Simulation summary

ωB97X-D3(BJ) gives the gas-phase ligand exchange VCl4 + AlI3 → VCl3I + AlClI2 a ΔSr(T = 298 K, P = 1 bar) of 21.8 J/(mol K) and a vibrational zero-point term in ΔrH of -0.1 kJ mol⁻¹.